First-principles data

surface reaction Si(CH3)3(OC(CH3)(CHC(CH3)(O)))(ads) → acac(ads) + Si(CH3)3(ads) on Ir(111), acac: acetylacetonate
functional: optB88-vdW//rev-vdW-DF2
remark: not checked against measurements
reaction energy for separately adsorbed reactants and products: 0.04 eV

conversion of surface-bound cyclo[CH(O)CHCHCHCHCH] to cyclo[CCHCH(O)CHCHCH] by O adatoms, with OH* as co-product, on Ru(0001)
functional: optB88-vdW//rev-vdW-DF2
remark: not checked against measurements
reaction energy for separately adsorbed reactants and products: 1.09 eV

dissociation of adsorbed SiF(CH3)3 into adsorbed Si(CH3)3 and F on W(110)
functional: r2SCAN+rVV10//rev-vdW-DF2
remark: not checked against measurements
reaction energy for separately adsorbed reactants and products: -0.67 eV

fluorosilicate glass (SiOF) with 7% F (modelled as Si36F8O68), reaction Si-F + HBr → Si-Br + HF of one molecule with one Si-F bond, at one 1.58 Å bond picked as typical, with the attacked Si bonded to F at 1.58, O at 1.60, O at 1.62 and O at 1.62 Å, and the leaving F to 1 Si
functional: r2SCAN on r2SCAN+rVV10 geometries
remark: the same calculation in r2SCAN+rVV10 missed its lab check on reaction energies; the glass is a bond-switching model
reaction energy ΔE (from the isolated molecule and bare glass, byproduct released as gas, negative if favorable): 0.99 eV